HSE06 ΔSCF on r²SCAN+rVV10 geometries run on hydroxylated hexagonal La2O3(0001), with 10.0 OH per nm², N atom (in C8H20N2OTa; bonded to 2 C and Ta) of the adsorbed product of the step O-Ta(NtBu)(NEt2)2* + H2O → O-Ta(NtBu)(NEt2)(OH)* + HNEt2 (earlier: Ta(NtBu)(NEt2)3 binds at O-H and loses NEt2 as HNEt2), coverage 0.83 per nm² (remark: not checked against measurements; one of several forms of this termination; the surface is metastable, as it has a lower form; the product may have lower forms; a little less sure, as it converged slowly) finished: ΔE_B(N 1s) w.r.t. N bonded to 2 C and Ta in gas-phase Ta(NtBu)(NEt2)3 = -1.43 eV